At the r2SCAN+rVV10 level, the removal of one surface atom as Ni(g) on Cl-adsorbed Ni(111) (θ = 1.6 Cl/nm², initially adsorbate-free surface) (0.62 nm² surface cell) (remark: not checked against measurements; an upper bound; its electronic state is in doubt) shows a removal energy (at the easiest site found, with any ligands taken from the surface) of 5.98 eV.

At the rev-vdW-DF2//r2SCAN+rVV10 level, the removal of one surface atom as SiF2(g) on silicon (110), monolayer hydrogen-terminated (one H per top Si atom), after 2.4 H per nm² are replaced by fluorine (1.25 nm² surface cell) (remark: not checked against measurements; an upper bound) shows a removal energy (at the easiest site found, with any ligands taken from the surface) of 4.34 eV.

At the r2SCAN+rVV10 level, the removal of one surface atom as SiF(g) on Si0.5Ge0.5(100), with OH on each dimer's Si and H on its Ge, on alternate sides of the row, after replacing 3.3 OH per nm² by F (1.23 nm² surface cell) (remark: not checked against measurements; an upper bound; one random arrangement of the alloy) shows a removal energy (at the easiest site found, with any ligands taken from the surface) of 5.71 eV.

At the RPBE//r2SCAN+rVV10 level, the removal of one surface atom as Cu(g) on N-adsorbed Cu(111) (θ = 6.1 N/nm², initially adsorbate-free surface) (0.66 nm² surface cell) (remark: not checked against measurements; a rebuilt layer, which a real surface needn't reach; an upper bound) shows a removal energy (at the easiest site found, with any ligands taken from the surface) of 2.33 eV.

According to RPBE//r2SCAN+rVV10, the removal of one surface atom as Ru(g) on O-adsorbed Ru(10$\bar{1}$0) (θ = 17.4 O/nm², initially adsorbate-free surface) (0.92 nm² surface cell) (remark: not checked against measurements; a rebuilt layer, which a real surface needn't reach; an upper bound; r2SCAN+rVV10's magnetism here may be an artefact) has a removal energy (at the easiest site found, with any ligands taken from the surface) of 7.01 eV.

At the RPBE//r2SCAN+rVV10 level, the removal of one surface atom as H2O(g) on α-Al$_{2}$O$_{3}$(0001) bearing 15.3 bridging OH groups per nm², after uptake of 5.8 HF per nm² (1.37 nm² surface cell) (remark: not checked against measurements; a rebuilt layer, which a real surface needn't reach; an upper bound) shows a removal energy (at the easiest site found, with any ligands taken from the surface) of 0.39 eV.

At the rev-vdW-DF2//r2SCAN+rVV10 level, the removal of one surface atom as SiF4(g) on α-cristobalite SiO2(101) with 4.9 single silanols per nm², after replacing 4.9 OH per nm² by F (1.63 nm² cell) (remark: not checked against measurements; an upper bound) shows a removal energy (at the easiest site found, with any ligands taken from the surface) of 10.88 eV.

At the r2SCAN+rVV10 level, the removal of one surface atom as H2O(g) on rearranged hydroxylated (OH-terminated) hexagonal La$_{2}$O$_{3}$(0001) surface at an adsorbed HCl coverage of 1.7 nm⁻² (1.20 nm² surface cell) (remark: not checked against measurements; a rebuilt layer, which a real surface needn't reach; an upper bound) shows a removal energy (at the easiest site found, with any ligands taken from the surface) of 1.75 eV.

At the r2SCAN+rVV10 level, the removal of one surface atom as NO(g) on initially bare TiN(100), after adsorbing 2.8 O per nm² (0.71 nm² cell) (remark: not checked against measurements; a rebuilt layer, which a real surface needn't reach; an upper bound) shows a removal energy (at the easiest site found, with any ligands taken from the surface) of 7.28 eV.

At the rev-vdW-DF2//r2SCAN+rVV10 level, the removal of one surface atom as AlF(g) on initially bare Al(110), after adsorbing 17.8 F per nm² (0.90 nm² cell) (remark: not checked against measurements; a rebuilt layer, which a real surface needn't reach; an upper bound) shows a removal energy (at the easiest site found, with any ligands taken from the surface) of 3.26 eV.

At the rev-vdW-DF2//r2SCAN+rVV10 level, the removal of one surface atom as SiF4(g) on rearranged form of amorphous Si3N4 with F and NH, after replacing 0.9 N per nm² by 3 F each (1.16 nm² surface cell) (remark: not checked against measurements; an upper bound; one patch of a glass that a learned potential made) shows a removal energy (at the easiest site found, with any ligands taken from the surface) of 5.12 eV.

According to rev-vdW-DF2//r2SCAN+rVV10, the removal of one surface atom as GaCl3(g) on restructured a-InGaZnO$_{4}$ with OH groups after adsorption of 3.4 HCl molecules per nm² (1.16 nm² surface cell) (remark: not checked against measurements; a rebuilt layer, which a real surface needn't reach; an upper bound; one patch of a glass that a learned potential made) has a removal energy (at the easiest site found, with any ligands taken from the surface) of 3.11 eV.

According to RPBE//r2SCAN+rVV10, the removal of one surface atom as ZnCl2(g) on initially bare wurtzite ZnO(10$\bar{1}$0) with 1.5 × 10¹⁴ O cm⁻² each replaced by 2 Cl (1.34 nm² surface cell) (remark: not checked against measurements; an upper bound) has a removal energy (at the easiest site found, with any ligands taken from the surface) of 1.99 eV.

According to RPBE//r2SCAN+rVV10, the removal of one surface atom as AlF3(g) on AlN(0001) (initially 0.75 ML NH$_{2}$ + 0.25 ML NH$_{3}$ filling the Al top sites) with 6.0 F atoms per nm² in place of NH$_{2}$ (1.00 nm² surface cell) (remark: not checked against measurements; an upper bound; the polar slab has an unscreened field) has a removal energy (at the easiest site found, with any ligands taken from the surface) of 6.67 eV.

At the RPBE//r2SCAN+rVV10 level, the removal of one surface atom as Rh(g) on H-adsorbed Rh(111) (θ = 1.3 H/nm², initially adsorbate-free surface) (0.75 nm² surface cell) (remark: not checked against measurements; an upper bound; its electronic state is in doubt; r2SCAN+rVV10's magnetism here may be an artefact) shows a removal energy (at the easiest site found, with any ligands taken from the surface) of 6.09 eV.

According to HSE06//r2SCAN+rVV10, the removal of one surface atom as HfBr4(g) on initially clean monoclinic HfO$_{2}$($\bar{1}$11) with 10.7 HBr per nm² adsorbed (1.31 nm² surface cell) (remark: not checked against measurements; a rebuilt layer, which a real surface needn't reach; an upper bound) has a removal energy (at the easiest site found, with any ligands taken from the surface) of 1.51 eV.

According to RPBE//r2SCAN+rVV10, the removal of one surface atom as H2O(g) on initially clean monoclinic ZrO$_{2}$($\bar{1}$11) with 1.5 HF per nm² adsorbed (1.33 nm² surface cell) (remark: not checked against measurements; an upper bound) has a removal energy (at the easiest site found, with any ligands taken from the surface) of 1.21 eV.

According to RPBE//r2SCAN+rVV10, the removal of one surface atom as RuF5(g) on F adsorbed on clean RuAl(110), coverage 23.9 nm⁻² (1.00 nm² surface cell) (remark: not checked against measurements; a rebuilt layer, which a real surface needn't reach; an upper bound; r2SCAN+rVV10's magnetism here may be an artefact) has a removal energy (at the easiest site found, with any ligands taken from the surface) of 9.29 eV.